According to PBEsol, RuAl (CsCl-type) Σ9[1-10](221) STGB with W on Ru sites (1.25 solutes per nm² of boundary) (remark: not checked against measurements) has a segregation energy from the same sort of site in bulk RuAl (negative if bound) (most stable site) of -1.04 eV.